Calculated properties

Sc6ZnBi2 [P-62m] | HSE06 | electronic DOS in a window of about ±0.4 eV centered on the Fermi energy 0.780 states/eV per atom
PdCu2Sn2 [P-6m2], Pt-on-Pd substitution (Pt_Pd), 1 in 6 | HISS | electronic DOS in a window of about ±0.4 eV centered on the Fermi energy 0.224 states/eV per atom
HfCoNiGa [F-43m], Al-on-Ga substitution (Al_Ga), 1 in 8 | PBEsol | electronic DOS in a window of about ±0.4 eV centered on the Fermi energy 0.795 states/eV per atom | total magnetization of the cell 0.725 μ_B | largest atomic spin magnetic moment 0.076 μ_B
Ta3V2N5 [P-6m2] | PBEsol | electronic DOS in a window of about ±0.4 eV centered on the Fermi energy 0.137 states/eV per atom
PdCuAl2 [Fm-3m] | HSE06 | electronic DOS in a window of about ±0.4 eV centered on the Fermi energy 0.166 states/eV per atom
hexagonal Co2P | HSE12s | electronic DOS in a window of about ±0.4 eV centered on the Fermi energy 0.156 states/eV per atom | degree of spin polarisation around EF 46.89 % | largest atomic spin magnetic moment 2.163 μ_B
Zr2WCr2Mo [C2/m] | r2SCAN | electronic DOS in a window of about ±0.4 eV centered on the Fermi energy 0.660 states/eV per atom | excess enthalpy over a mechanical mixture of R-3m Zr2WMo3 and R-3m Zr2WCr3 10.12 meV per atom
Pd2CuSn [P4/mmm], In-on-Sn substitution (In_Sn), 1 in 8 | r2SCAN | electronic DOS in a window of about ±0.4 eV centered on the Fermi energy 0.425 states/eV per atom